First-principles data

TiCoPtAl in P4mm by SCAN => heat of formation -0.84 eV per atom